First-principles data

Formula & System & Method & Remark & Result \\
\hline
amorphous In2O3 & In atom (with a share of the trapped electrons; neighbours O at 2.15, 2.23, 2.26, 2.29 and 2.33 Å; nearest metal In at 3.05 Å; 2.22 Å from the defect) at an O vacancy holding one H (charge -1; as H on metal; the missing O was bonded to 4 In; nearest metals In at 1.9 Å, In at 2.2 Å, In at 2.4 Å, In at 2.4 Å and In at 3.4 Å) & LAK ΔSCF on r2SCAN geometries & not checked against measurements; a learned potential made the glass; it may ionize in a larger cell; metals trap two of the electrons, and in HSE06 such forms are almost never as stable as charge +1; includes a lasting rearrangement of the glass; without the cell's charged background, about 0.2 eV higher per unit of positive charge & ΔBE(In 3d) relative to the In mean in the defect-free film -0.73 eV \\
amorphous indium gallium zinc oxide with an atomic ratio of In:Ga:Zn = 5:1:3 & In atom (neighbours O at 2.12, 2.14, 2.18, 2.19, 2.44 and 2.59 Å; nearest metal Zn at 3.31 Å; 2.68 Å from the defect) at interstitial H (charge +1; as a hydroxyl; nearest metals In at 2.6 Å, In at 2.6 Å, In at 2.7 Å, In at 2.7 Å and In at 2.8 Å) & LAK ΔSCF on r2SCAN geometries & not checked against measurements; a learned potential made the glass; without the cell's charged background, about 0.2 eV higher per unit of positive charge & ΔBE(In 3d) relative to the In mean in the defect-free film 0.37 eV \\
amorphous indium gallium zinc oxide with an atomic ratio of In:Ga:Zn = 1:1:2 & In atom (with a share of the trapped electrons; neighbours O at 2.23, 2.23 and 2.33 Å; nearest metal Zn at 2.84 Å; 2.91 Å from the defect) at interstitial H (charge -1; as a hydroxyl; nearest metals Ga at 2.3 Å, Ga at 2.4 Å, In at 2.8 Å, In at 2.8 Å and Zn at 2.9 Å) & LAK ΔSCF on r2SCAN geometries & not checked against measurements; a learned potential made the glass; it may ionize in a larger cell; metals trap two of the electrons, and in HSE06 such forms are almost never as stable as charge +1; includes a lasting rearrangement of the glass; without the cell's charged background, about 0.2 eV higher per unit of positive charge & ΔBE(In 3d) relative to the In mean in the defect-free film -0.25 eV \\
a-In-Zn-O (cation ratio In:Zn = 2:1) & nearest metal to an H on metal at an O vacancy holding one H (charge -1; with two electrons trapped on metals) & r2SCAN ΔSCF & not checked against measurements; a learned potential made the glass; without the cell's charged background, about 0.2 eV higher per unit of positive charge; most sites may ionize in a larger cell; some sites aren't minima in HSE06; some sites include a lasting rearrangement of the glass; most sites are probably less stable than at charge +1 & site-averaged In 3d CLS (12 In sites, site BE minus mean In BE in the defect-free film) 0.02 eV; In 3d XPS binding-energy shift from the element's average in the defect-free film (lowest of 12 sites occupied by In) -0.25 eV; In 3d chemical shift with respect to the average In 3d binding energy in the defect-free film, highest of 12 sites where that atom is indium 0.34 eV; In 3d core-level binding energy shift relative to the In average in the defect-free film, averaged over the 7 sites bonded to 4 O and 1 H 0.06 eV; In 3d core-level binding energy shift relative to the In average in the defect-free film, averaged over the 4 sites bonded to 5 O and 1 H -0.01 eV; site-averaged Zn 2p CLS (8 Zn sites, site BE minus mean Zn BE in the defect-free film) 0.23 eV \\
a-In-Ga-O (cation ratio In:Ga = 1:1) & In atom (with a share of the trapped electrons; neighbours O at 2.12, 2.15, 2.21 and 2.33 Å; nearest metal Ga at 2.63 Å; 1.85 Å from the defect) at an O vacancy (charge 0; the missing O was bonded to 1 In and 2 Ga; nearest metals Ga at 1.4 Å, In at 1.9 Å, Ga at 2.2 Å, In at 3.6 Å and Ga at 3.7 Å) & HSE06 ΔSCF on r2SCAN geometries & not checked against measurements; a learned potential made the glass & ΔBE(In 3d) relative to the In mean in the defect-free film -0.42 eV \\
CuAu-I ordered In$_{0.5}$Ga$_{0.5}$As & Pt replacing Ga, In and Ga in alternate (001) planes (the real alloy is mostly random), charge -1, atom: In with 4 As at 2.63 to 2.65 Å, 4.1 Å from the defect & PBEsol ΔSCF on r2SCAN geometries & such values missed their lab check, which had only other elements; one k-point can split like atoms by about 0.3 eV & E$_{B}$(In 3d) − E$_{B}$(In 3d, perfect crystal) -0.29 eV \\
amorphous indium gallium zinc oxide with an atomic ratio of In:Ga:Zn = 10:1:1 & In atom (with a share of the trapped electrons; neighbours O at 2.16, 2.17, 2.25, 2.30 and 2.39 Å; nearest metal In at 2.89 Å; 4.62 Å from the defect) at interstitial H (charge -1; as a hydroxyl; nearest metals Ga at 2.5 Å, In at 2.7 Å, In at 2.9 Å, In at 2.9 Å and In at 2.9 Å) & LAK ΔSCF on r2SCAN geometries & not checked against measurements; a learned potential made the glass; metals trap two of the electrons, and in HSE06 such forms are almost never as stable as charge +1; without the cell's charged background, about 0.2 eV higher per unit of positive charge & ΔBE(In 3d) relative to the In mean in the defect-free film -0.16 eV \\
a-In-Ga-O (cation ratio In:Ga = 2:1) & metal with a share of the trapped electrons at interstitial H (charge -1; with two electrons trapped on metals) & r2SCAN ΔSCF & not checked against measurements; a learned potential made the glass; without the cell's charged background, about 0.2 eV higher per unit of positive charge; some sites may ionize in a larger cell; some sites aren't minima in HSE06; some sites include a lasting rearrangement of the glass; most sites are probably less stable than at charge +1 & site-averaged In 3d CLS (48 In sites, site BE minus mean In BE in the defect-free film) -0.43 eV; In 3d XPS binding-energy shift from the element's average in the defect-free film (lowest of 48 sites occupied by In) -1.19 eV; In 3d chemical shift with respect to the average In 3d binding energy in the defect-free film, highest of 48 sites where that atom is indium 0.11 eV; mean In 3d core-level binding-energy shift over the 8 sites bonded to 3 O (relative to the In mean in the defect-free film) -0.54 eV; mean In 3d core-level binding-energy shift over the 27 sites bonded to 4 O (relative to the In mean in the defect-free film) -0.41 eV; mean In 3d core-level binding-energy shift over the 12 sites bonded to 5 O (relative to the In mean in the defect-free film) -0.37 eV \\
amorphous In-Ga-Zn oxide (In:Ga:Zn = 5:1:6) & In atom (with a share of the trapped electrons; neighbours O at 2.13, 2.27, 2.27, 2.28 and 2.37 Å; nearest metal Zn at 2.94 Å; 2.2 Å from the defect) at an O vacancy (charge 0; the missing O was bonded to 3 In; nearest metals In at 1.5 Å, In at 2.2 Å, In at 2.6 Å, In at 3.5 Å and Zn at 3.5 Å) & r2SCAN ΔSCF & not checked against measurements; a learned potential made the glass; includes a lasting rearrangement of the glass & ΔBE(In 3d) relative to the In mean in the defect-free film -0.11 eV \\